First-principles data

1. ZnO(0001) (wurtzite, hydroxylated, 5.6 bridging OH/nm²), surface Zn atom (bonded to 3 O, and to Cl of the adsorbate; 1.3 Å below the adsorbate-free surface's top heavy atom) beside reacted SiMe3Cl (split into C3H9Si (on O) and Cl (on Zn)), at a coverage of 0.92/nm²: r2SCAN on r2SCAN+rVV10 geometries (remark: the slab has an unscreened polarization field; other products may be lower) Bader effective charge of zinc in the ground state 1.25 e, Bader charge of Zn with the core hole (hole charge included) 1.82 e